Calculated properties

A P_Se center in cubic SeZn (net spin moment: 0 μB for charge +1, 1 μB for charge 0) was studied in DD-r²SCAN (remark: one vibration describes it poorly; such barriers missed their lab check, and real ones can be far lower), where its electron capture barrier E_b (classical, CCD, initial charge state q = +1) equals 0.00 eV.

Within binary-encounter-Bethe (BEB) theory on G0W0 levels//ωB97X-D3(BJ), gaseous GeH2(NH2) (name: amidodihydridogermanium) (remark: not checked against measurements) is found to have an electron energy at the peak of the ionisation cross section of 63 eV.

Within r²SCAN+rVV10//rev-vdW-DF2, the reaction Hf(CH3O)(MeCp)2(CH3)(g) + SiH3Cl(g) → HfSi(s) + 2 cyclo[C(CH2)CHCHCHCH](g) + HCHO(g) + 2 H2(g) + CH4(g) + HCl(g) (remark: this method missed its lab check, putting depositions too far uphill) is found to have a ΔE_el for the reaction of 6.34 eV, a ΔG at 200 °C with each gas at 1 bar of 2.63 eV, a ΔG at 300 °C with each gas at 1 bar of 1.97 eV and a ΔG at 400 °C with each gas at 1 bar of 1.30 eV.

Within r²SCAN+rVV10, the band of the O-H stretch of OH bonded to Si (one mode per cell) at the reacting site before the step O-H* + O-MoO2Cl* → (O)2MoO2* + HCl (earlier: MoO2Cl2 binds at O-H and loses Cl as HCl) on Si(100)-2×1 saturated with one OH and one H per dimer (OH groups aligned on one side of the row) (A_cell = 1.2 nm²) is found to have a harmonic vibrational frequency of 3789 1/cm, an anharmonic wavenumber estimated from a Morse potential of 3600 1/cm and a harmonic wavenumber after deuteration (H → D) of 2759 1/cm.

Interstitial F in Zn2SnO4 (P4122) (with the pure elements as reservoirs) was studied in r²SCAN with HSE06 band edges (remark: a lower state may be missing; not checked against measurements), where its defect formation energy E^f for a mid-gap Fermi level equals 0.29 eV and its equilibrium charge state for a mid-gap Fermi level equals -1 e.

The recoil ejection of Si from the surface of bare 4H-SiC(11-20) (momentum imparted along the outward normal to Si lying 0.23 Å below the uppermost atom and held to the surface by 3 Si-C bonds, 1.07 nm² surface cell at 0 K) was studied in r²SCAN molecular dynamics (remark: not checked against measurements; from the kinematics of one elastic head-on hit from behind, so not a sputtering threshold), where its minimum incident He ion energy to reach the recoil threshold equals 30.6 eV, its minimum incident Ne ion energy to reach the recoil threshold equals 13.7 eV, its minimum incident Ar ion energy to reach the recoil threshold equals 13.8 eV, its minimum incident Kr ion energy to reach the recoil threshold equals 17.8 eV, its minimum incident Xe ion energy to reach the recoil threshold equals 23.0 eV and its electron beam energy at the knock-on threshold equals 149 keV.

A surface Zn atom (bonded to 4 O; 1.2 Å below the adsorbate-free surface's top heavy atom) beside intact adsorbed trisilylamine on hydroxylated (0001) surface of wurtzite ZnO with 5.6 bridging OH groups per nm² (coverage 0.92 × 10¹⁴ cm⁻²) was studied in HSE06 ΔSCF on r²SCAN+rVV10 geometries (remark: its lab check passed, but had no case like this; the slab has an unscreened polarization field; the slab's own field lowers the top's lines by roughly 0.2 eV against the substrate's; at best metastable, as a reacted form is lower; a bond of the surface opens), where its Zn 2p3/2 chemical shift referenced to the substrate's own Zn 2p3/2 line equals 0.60 eV.

Within PW6B95-D3(BJ)//ωB97X-D3(BJ), the Ti(N(CH3)2)3(SiHCl2) + HN(CH3)2 product channel of the gas-phase Ti(N(CH3)2)4 + SiH2Cl2 reaction (remark: not checked against measurements) is found to have an enthalpy of reaction at 298 K of 45.3 kJ mol⁻¹.

An O atom (bonded to 3 In and 1 Zn; 2.47 Å from the defect) at interstitial H (charge -1; as H on metal; nearest metals Zn at 1.7 Å, In at 1.9 Å, In at 2.2 Å, In at 2.8 Å and In at 3.2 Å) in amorphous In-Ga-Zn-O (In:Ga:Zn = 3:1:2) was studied in LAK on r²SCAN geometries (remark: such values missed their lab check; a learned potential made the glass; usually not the lowest form at this charge; the sign means little, as η is near 1), where its NQCC C_Q for ¹⁷O equals 1.92 MHz.

A C_Al center in wurtzite AlN (M_tot = 0 μ_B at q = -1, M_tot = 1 μ_B at q = -2, metastable state at q = -1) was studied in DD-r²SCAN (remark: it has rearranged away from the named sites; one charge is never the lowest (negative U); such values missed their lab check), where its vertical absorption energy for exciting an electron from the defect at charge -2 to the conduction band equals 2.88 eV and its vertical emission energy for recombination of a valence band hole with the defect in charge state -2 equals 3.77 eV.

Within r²SCAN+rVV10, a short-circuited TiN(111)/Al0.67Sc0.33N(0001)/TiN(111) capacitor with a wurtzite film and Ti-terminated electrodes (8 cation planes thick, ordered alloy with zigzag chains of the rarer cation, rock-salt TiN strained to fit the film, single domain, with Mg in place of all the outermost cations at its top interface, polarized away from the top interface) (remark: not checked against measurements; the electrode is strained by up to 5.6%) is found to have a ΔΦ_Bn (top interface, vs. stoichiometric interface) of 0.88 eV.

Within rev-vdW-DF2, the CH3CH(CH3)OH/Pt(111) adsorption system is found to have a ΔZPE of adsorption of 0.02 eV, a Bader charge on the adsorbate (net) of 0.13 e, an adsorbate-induced work function change, one adsorbate per 1.29 nm² of -0.84 eV and an upper end of the adsorbate's harmonic vibrational spectrum of 3525 1/cm.